Task: estimate the r²SCAN+rVV10 result for GaCl3 adsorbed on bare monoclinic HfO2(-111) (coverage 0.76 per nm², intact).
Answer: shortest interfacial Cl-Hf bond, adsorbate Cl to substrate Hf 2.76 Å, shortest interfacial Ga-O bond, adsorbate Ga to substrate O 1.82 Å and largest Ga-Cl bond length change, adsorbed minus free molecule 0.144 Å